Formula; Space group; Theory; η of the EFG at Mn; Absolute value of eQV_zz/h at the manganese nucleus [MHz]; Maximum manganese nuclear quadrupole resonance (NQR) frequency [MHz]; Br-site V_zz [×10²¹ V/m²]; η of the EFG at Br; Absolute value of eQV_zz/h at the bromine nucleus [MHz]
Cs2LiMnBr6; P-3m1; r2SCAN+U+rVV10; 0.00; 0.872; 0.262; 26.2; 0.18; 195